{"formula": "Hf4Se5Te3", "sg": "Cm", "case": "Cm order with 46% unlike pairs", "xc": "r2SCAN", "density of electronic states g(E) within roughly 0.4 eV on either side of the Fermi level [states/eV per atom]": 0.117}
{"formula": "Al4N3Sb", "sg": "P3m1", "xc": "vdW-DF-cx", "remark": "doubtful: the cells may differ in a second way, such as a distortion that only some of them made, so their differences needn't come from the stated change", "density of electronic states g(E) within roughly 0.4 eV on either side of the Fermi level [states/eV per atom]": 0.117}
{"formula": "MnTi2O4", "sg": "Imm2", "xc": "LDA", "density of electronic states g(E) within roughly 0.4 eV on either side of the Fermi level [states/eV per atom]": 0.512, "spin polarization near the Fermi level [%]": 6.92, "maximum spin magnetic moment on a single atom [μB]": 3.620}
{"formula": "Al3B5As8", "sg": "Pm", "xc": "rev-vdW-DF2", "density of electronic states g(E) within roughly 0.4 eV on either side of the Fermi level [states/eV per atom]": 0.200}
{"formula": "MgLi2P", "sg": "Pnma", "xc": "r2SCAN", "density of electronic states g(E) within roughly 0.4 eV on either side of the Fermi level [states/eV per atom]": 0.261}
{"formula": "AlPN2", "sg": "Amm2", "xc": "PBE+D3(BJ)", "remark": "doubtful", "density of electronic states g(E) within roughly 0.4 eV on either side of the Fermi level [states/eV per atom]": 0.203}
{"formula": "W2Mo2Ge3Si5", "sg": "Pm", "xc": "LDA", "density of electronic states g(E) within roughly 0.4 eV on either side of the Fermi level [states/eV per atom]": 0.178}
{"formula": "Ta2VO6", "sg": "Cmmm", "xc": "PBE", "density of electronic states g(E) within roughly 0.4 eV on either side of the Fermi level [states/eV per atom]": 0.393, "spin polarization near the Fermi level [%]": 48.22, "maximum spin magnetic moment on a single atom [μB]": 2.010, "ΔE relative to the P42/mnm configuration [meV/atom]": 29.02}